cubic C (carbon) (#227), substitutional S on the C site at the 90° Shockley partial dislocation, Burgers vector 1/6⟨112⟩, line along ⟨110⟩, glide plane (111), core structure: glide set, with the double-period reconstruction, one defect per 10.1 Å of line / r²SCAN / distance from S to its nearest atom (at the core, charge 0) 1.74 Å / Löwdin charge of S (at the core, charge 0) 1.00 e / distance of its best site from the core's centre (charge 0) 1.8 Å / excess Voronoi volume of its best site in the clean core (charge 0) 6.2 %